PBEsol gives a neutral Ga vacancy (site 2 of 3) in InGa6P7 (P1) (28-atom cell, from the pure elements) (remark: doubtful) a formation energy E$_f$ of 4.21 eV.
PBEsol gives a neutral Sn interstitial in La8Sn5P (I-4) (28-atom cell, from the pure elements) a formation energy E$_f$ of 0.58 eV.
LDA predicts that a neutral B interstitial in TiNi2CuAl2 (Amm2) (24-atom cell, from the pure elements) (remark: doubtful: it includes the strain energy of another functional's geometry) has a formation energy E$_f$ of 1.02 eV.
HSE06 gives a neutral Zr vacancy (site 2 of 3) in ZrTaC2 (P3m1) (36-atom cell, from the pure elements) (remark: doubtful: it includes the strain energy of another functional's geometry) a formation energy E$_f$ of 8.26 eV.
r2SCAN predicts that a neutral Fe vacancy (13-fold site) in Fe6BSi2 (P31m) (27-atom cell, from the pure elements) has a formation energy E$_f$ of 1.47 eV.
r2SCAN+D3(BJ)-ATM predicts that a neutral vacancy on the P sublattice in SbP (R3m) (supercell size: 32 atoms, chemical potential limit: Sb-rich) (remark: doubtful) has a formation energy E$_f$ of 1.56 eV.
r2SCAN+rVV10 gives a neutral Pd-on-Ti antisite defect in ScTiPd$_6$ (P4/mmm) (32-atom cell, chemical potentials of the pure elements) (remark: doubtful) a formation energy E$_f$ of 3.00 eV.
BEEF-vdW predicts that a neutral Ni vacancy in TiNiSi4 (C2/m) (36-atom cell, from the pure elements) (remark: doubtful: it includes the strain energy of another functional's geometry) has a formation energy E$_f$ of 1.80 eV.
r2SCAN predicts that a neutral vacancy on the N sublattice (next to 5 Ti and 1 V) in Ti$_2$VCN$_2$ (I4mm) (30-atom cell, chemical potentials of the pure elements) has a formation energy E$_f$ of 2.57 eV.
PBEsol gives a neutral Rh-on-Ir antisite defect in Ti$_2$IrRh$_9$ (P4/mmm) (48-atom cell, chemical potentials of the pure elements) a formation energy E$_f$ of 0.05 eV.
PET-OMat-S (machine-learned potential) predicts that a neutral Si-on-Fe antisite (site 1 of 2) in LaFe2Si (R3m) (32-atom cell, from the pure elements) has a formation energy E$_f$ of -1.06 eV.
r2SCAN predicts that a neutral Ba vacancy (site 1 of 3) in Ba3Mn2CoO9 (R3m) (30-atom cell, from the pure elements) has a formation energy E$_f$ of 9.00 eV.
LDA gives a neutral Ca vacancy (site 2 of 2) in Ca4LaSe5 (I4/mmm) (30-atom cell, from the pure elements) (remark: doubtful: it includes the strain energy of another functional's geometry) a formation energy E$_f$ of 3.12 eV.
r2SCAN gives a neutral vacancy on the O sublattice in Zr$_6$NO (R$\bar{3}$) (32-atom cell, chemical potentials of the pure elements) a formation energy E$_f$ of 6.15 eV.
LAK gives neutral C at an interstitial site in SrMg$_2$In$_9$ (P4/mmm) (24-atom cell, chemical potentials of the pure elements) (remark: doubtful: it includes the strain energy of another functional's geometry) a formation energy E$_f$ of 2.27 eV.
PET-OMat-S (machine-learned potential) gives a neutral vacancy on the Sc sublattice in ScSbO$_4$ (I4$_1$md) (24-atom cell, chemical potentials of the pure elements) a formation energy E$_f$ of 14.05 eV.
HSE06 gives a neutral Rh-on-Ge antisite defect (9-fold site) in BaRh$_6$Ge$_4$ (P$\bar{6}$m2) (33-atom cell, chemical potentials of the pure elements) (remark: doubtful: it includes the strain energy of another functional's geometry) a formation energy E$_f$ of 4.82 eV.
r2SCAN gives a neutral K-on-Rb antisite defect in RbKAgP (P2$_1$/m) (32-atom cell, chemical potentials of the pure elements) a formation energy E$_f$ of -0.04 eV.
r2SCAN gives a neutral vacancy on the Zn sublattice (site 1 of 6) in MgZn$_6$O$_7$ (R3m) (42-atom cell, chemical potentials of the pure elements) a formation energy E$_f$ of 6.05 eV.
PBEsol+D3 gives a neutral vacancy on the As sublattice in zinc-blende AlAs (supercell size: 54 atoms, chemical potential limit: As-rich) (remark: doubtful: it includes the strain energy of another functional's geometry) a formation energy E$_f$ of 3.98 eV.
PBEsol predicts that a neutral vacancy on the As sublattice (site 2 of 2) in Ga$_3$NAs$_2$ (C222$_1$) (24-atom cell, chemical potentials of the pure elements) (remark: doubtful: it relaxed to a cell whose proportions differ from the given one's by over 8%) has a formation energy E$_f$ of 2.27 eV.
r2SCAN+rVV10 gives a neutral vacancy on the vanadium sublattice (site 4 of 5) in V$_{11}$Fe (C2/m) (supercell size: 24 atoms, chemical potential limit: Fe-rich) a formation energy E$_f$ of 3.34 eV.
HSE06 gives a neutral S-on-P antisite defect in Cs$_2$NiP$_2$S$_6$ (P2$_1$/c) (44-atom cell, chemical potentials of the pure elements) a formation energy E$_f$ of 3.32 eV.
TPSS gives a neutral Ga-on-Pt antisite defect in BaPtGa$_3$ (I4mm) (25-atom cell, chemical potentials of the pure elements) (remark: doubtful: it includes the strain energy of another functional's geometry) a formation energy E$_f$ of 0.76 eV.
HSE06+D3(BJ) gives a neutral Se-on-Te antisite defect (site 2 of 4) in Hf$_4$SSe$_3$Te$_4$ (Pm) (24-atom cell, chemical potentials of the pure elements) (remark: doubtful: it includes the strain energy of another functional's geometry) a formation energy E$_f$ of -0.76 eV.
PBEsol gives a neutral Ge-on-Si antisite defect (next to 1 Ge and 3 Sn) in SnSiGe$_2$ (P3m1) (32-atom cell, chemical potentials of the pure elements) (remark: doubtful) a formation energy E$_f$ of -0.12 eV.
r2SCAN predicts that a neutral vacancy on the Ag sublattice in Cs$_5$AgO$_2$Te (P4/mmm) (36-atom cell, chemical potentials of the pure elements) has a formation energy E$_f$ of 2.06 eV.
HSE06 gives a neutral vacancy on the In sublattice (next to 1 Ge and 2 In) in Ba$_3$In$_4$Ge$_2$ (C2/m) (27-atom cell, chemical potentials of the pure elements) (remark: doubtful: it includes the strain energy of another functional's geometry) a formation energy E$_f$ of 1.21 eV.
PET-OMAD-S (machine-learned potential) predicts that a neutral vacancy on the Ga sublattice (site 2 of 3) in Ba$_2$Zn$_3$Ga$_4$Sn (P$\bar{4}$m2) (30-atom cell, chemical potentials of the pure elements) has a formation energy E$_f$ of 1.06 eV.
PBEsol gives a neutral vacancy on the Ti sublattice (site 1 of 2) in Ti$_3$NbRu$_4$ (P4/mmm) (32-atom cell, chemical potentials of the pure elements) (remark: doubtful) a formation energy E$_f$ of 3.21 eV.
WC gives a neutral vacancy on the Au sublattice in SrAuSi (P3m1) (54-atom cell, chemical potentials of the pure elements) (remark: doubtful: it includes the strain energy of another functional's geometry) a formation energy E$_f$ of 2.38 eV.
PBEsol predicts that a neutral In-on-Ga antisite defect (site 1 of 3) in InGa$_3$Al$_2$As$_6$ (Pm) (48-atom cell, chemical potentials of the pure elements) has a formation energy E$_f$ of 0.25 eV.